formula & system & theory & remark & result \\
\hline
tetragonal perovskite BaTiO3 & Zn-on-Ba substitution & HSE06 & the perfect host is probably unstable at 0 K; a charge may not be stable; the carriers may be the host's own & most positive stable charge state 4 e \\
amorphous InGaZnO_x (In/Ga/Zn molar ratio 2/1/2) & Zn atom (bonded to 4 O at 1.89 to 2.13 Å), pristine structure from quench run 1 & r2SCAN & such values missed their lab check; a learned potential made the glass & zinc-67 quadrupolar coupling C_Q 28.3 MHz; electric-field-gradient (EFG) asymmetry η 0.31 \\
SiO2 (amorphous, 4.1 surface OH per nm²) & surface O atom (bonded to Si, and to Si of the adsorbate; 0.4 Å below the adsorbate-free surface's top heavy atom) beside the adsorbed product of the step O-Si(OEt)3* + H2O → O-Si(OH)(OEt)2* + EtOH (earlier: Si(OEt)4 binds at O-H and loses OEt as EtOH), adsorbate coverage of 0.69 per nm² & HSE06 ΔSCF on r²SCAN+rVV10 geometries & its lab check passed, but had no case like this; one small patch, and a learned potential made the glass; the surface is metastable, as it has a lower form; the product may have lower forms & binding energy E_b of the oxygen 1s level with respect to the vacuum level of the surface without adsorbates (calibrated to one measured line) 537.95 eV; O 1s BE shift from the substrate signal -0.22 eV \\
gaseous Mo(CO)2(N2) & name: dicarbonyl(dinitrogen)molybdenum & ωB97M-V//ωB97X-D3(BJ) & - & 2S+1 (ground state) 1 \\